DFT results

Compound  Space group  System  Method  Remark  Result
Si3C  P-3m1  +3% uniaxial strain along [11-20]  GFN1-xTB (tight binding)  -  theoretical band gap 0.00 eV
Ti3Zn2Ga  Cmmm  -  PBEsol  -  formation energy -0.34 eV/atom
Hg4 S2 Se1 Te1  #8  -  PBEsol  -  lowest optical phonon at the zone centre (negative if imaginary) 15.56 cm⁻¹
Li5 P1 Se1  #123  in the Li5PS lattice  r2SCAN  without LO-TO splitting  highest zone-center phonon frequency 495 cm-1
CaPt3P  I4mm  -  MACE-MPA-0 (machine-learned potential)  -  bulk modulus 133 GPa
Mo1 Se1 Te1  #8  -  r2SCAN+rVV10  -  formation energy -0.51 eV/atom
ordered Mg0.2Zn0.8S  #82  -  PBEsol  -  mean electron effective mass 0.19 m_e
Sc2O2ClI  P4mm  -  HSE12s  -  theoretical band gap 3.18 eV
WC-type HfS  P-6m2  -  WC  -  density of states within about 0.2 eV of the Fermi level 0.071 states/eV per atom
CuGaCl4  I-4  +2% biaxial strain in the (001) plane  LDA  -  theoretical band gap 2.00 eV
CuGaTeSe  Cc  -  PBEsol  -  formation energy -0.34 eV/atom
Sc2 Se3  #71  -  r2SCAN  without LO-TO splitting  highest zone-center phonon frequency 280 cm-1
Au1 Si1 Sn2 Sr1  #107  -  HSE06  -  formation energy -0.38 eV/atom
Cd4 Mg1 Se5 Te1 Zn1  #8  -1% biaxial strain parallel to (001)  N12  -  energy relative to the unstrained cell 1.430 meV/atom; mean in-plane stress, positive in tension -0.677 GPa
K2RuO2F  P-3m1  -  HSE06  -  net magnetic moment 0.17 μB/atom
SrMg2Bi2  P-3m1  -  r2SCAN  -  volume 32.0 Å³/atom
B2 Ni1 Y1  #38  4 GPa  r2SCAN+rVV10+SOC  -  density of states within about 0.2 eV of the Fermi level 0.582 states/eV per atom; mean Fermi velocity 2.818 10⁵ m/s
Al2 Cu1 Pt4 Zn1  #65  -  r2SCAN  -  formation energy -0.81 eV/atom
La2 O7 Zr2  #12  -  G0W0+BSE  -  refractive index at 589 nm with excitons 1.997
CdZn2SSe2  Cm  +3% uniaxial strain along [100]  r2SCAN  without LO-TO splitting  highest zone-center phonon frequency 286 cm-1
LaPtNiGa  R3m  -  PET-OMat-S (machine-learned potential)  -  volume 20.0 Å³/atom
Nb4TaC2N3  P-6m2  -  HSE06  -  theoretical band gap 0.00 eV
Sr2Ru2NiIrAs4  C222  -1.2% biaxial strain in the (010) plane  PET-OMat-S (machine-learned potential)  -  volume 19.9 Å³/atom
Al1 In1 Mg1 S2 Se2  #5  -  PBEsol  -  bulk modulus 33 GPa
Sr1 Te1  #194  1.5 GPa  optB88-vdW  -  lowest optical phonon at the zone centre (negative if imaginary) 86.36 cm⁻¹
Co2NiAl  P4/mmm  at 12 GPa  PBEsol+DMFT  -  largest lasting moment of a d shell in the paramagnet 0.682 μB; largest instantaneous moment of a d shell 1.529 μB; mass enhancement of the quasiparticles 2.011
chalcopyrite ZnSnN2  -  +1% biaxial strain parallel to (001)  r2SCAN  -  energy relative to the unstrained cell 1.397 meV/atom; mean in-plane stress, positive in tension 1.643 GPa
Al2 Ru3 Si1  #123  -  HSE12  -  volume 12.7 Å³/atom
Ag1 Au2 Cu1 In2  #115  -  r2SCAN  -  volume 21.0 Å³/atom
BaRuTe  P-6m2  -  LDA (VWN)  -  resistivity times mean free path, ρλ (along c) 250.3 10⁻¹⁶ Ω m²
Se3 W1  #221  +0.8% biaxial strain parallel to (001)  vdW-DF-cx  doubtful  lowest optical phonon at the zone centre (negative if imaginary) -73.50 cm⁻¹
Si2Ge3C  Imm2  -  SevenNet-l3i5 (machine-learned potential)  doubtful: it relaxed to a cell whose proportions differ from the given one's by over 8%  shear modulus (Hill average) 29.45 GPa; Young's modulus (Hill average) 77.88 GPa; highest zone-centre vibration of the computed cell 521.4 cm⁻¹; energy of mixing from Si5C and Ge5C in the Imm2 structure 98.25 meV/atom; Poisson's ratio (Hill average) 0.322; Vickers hardness (empirical estimate) 4.447 GPa